Computed values

compound	system	theory	remark	Arrhenius desorption activation energy of the intact molecule at 250 °C [eV]	log10 of the rate coefficient for molecular desorption in s⁻¹ at 150 °C	log10 of the rate coefficient for molecular desorption in s⁻¹ at 250 °C	log10 of the rate coefficient for molecular desorption in s⁻¹ at 350 °C	log10 of the rate coefficient for molecular desorption in s⁻¹ at 450 °C
amorphous HfO2 with 6.7 OH per nm²	3-hexyne adsorbed, 1.19 nm² cell	transition-state theory on ωB97M-V//r2SCAN+rVV10	not checked against measurements; one patch of a glass that a learned potential made	0.93	5.9	8.0	9.4	10.4